{"formula": "densified form of amorphous SiO₂", "case": "reaction Si-O + H2O → Si-OH + H-O of one molecule with one Si-O bond, breaking one 1.62 Å bond, chosen for its low saddle-point energy, between an attacked Si with 4 O ligands and a leaving O linking 2 Si at an angle of 138°", "xc": "rev-vdW-DF2 on r2SCAN+rVV10 geometries", "remark": "barely checked against measurements; the glass is a bond-switching model; probably about 0.2 eV too low, to judge by coupled cluster on molecules", "relative TS energy ΔETS (w.r.t. the gas-phase reactant and guest-free glass) [eV]": 0.47, "transition-state energy above the molecule's lowest state beside the bond [eV]": 0.76}